Calculated properties

Fe4Ni15Ti (P4/mmm); DFT-r2SCAN; Ti magnetic moment -0.12 Bohr magnetons
NiPt8W2 (C2/m); DFT-r2SCAN; Ni magnetic moment 0.94 Bohr magnetons
Ra2NpO2(PO4)2 (C2/m); DFT-r2SCAN; Np magnetic moment 0.80 Bohr magnetons
Li4Pu3ScSe8 (R-3m); DFT-r2SCAN; Sc magnetic moment 0.04 Bohr magnetons; Pu magnetic moment 4.81 Bohr magnetons